1. IGZO (InGaZnO4) (P2/m, monoclinic), lithium replacing zinc adjacent to nitrogen replacing oxygen, row-wise ordering of Ga and Zn, pseudo-C1 defect with charge q = +1 and electron spin S = 1/2, O lattice site with a coordination shell of 2 Ga and 2 Zn at ⟨d⟩ = 2.03 Å: PBEsol on HSE06 geometries (remark: this charge is never the stable one) net spin on all the Ga atoms 0.02 electrons, net spin on all the In atoms 0.00 electrons, net spin on all the Li atoms 0.00 electrons, net spin on all the N atoms 0.46 electrons, net spin on all the O atoms 0.47 electrons, net spin on all the Zn atoms 0.05 electrons
2. wurtzite GaN (P63mc), O on N's site next to a vacancy of Ga, charge -1, spin 1/2, about C1 symmetry: PBEsol on HSE06 geometries net spin on all the Ga atoms 0.01 electrons, net spin on all the N atoms 0.99 electrons, net spin on all the O atoms 0.00 electrons